optB88-vdW predicts that InZnScC2 (space group P-4m2) (remark: doubtful: the gap is so narrow that the bands may be crossed or inverted) has a computed band-gap energy of 0.1 eV.
DFT (PBE) predicts that ordered Ga0.5Al0.5N (space group P3m1) (-1.5% biaxial strain in the (0001) plane) has an εzz (z normal to the (0001) plane) of 0.723 %.
SevenNet-0 (machine-learned potential) predicts that ordered CdGe0.5Si0.5O3 (space group R3) (remark: without LO-TO splitting) has a highest optical phonon frequency at Γ of 701 1/cm.
DFT (LDA) predicts that ZnAl2Se4 (space group I-4) (-1% uniaxial strain along [001]) has an average electron effective mass of 0.17 mₑ.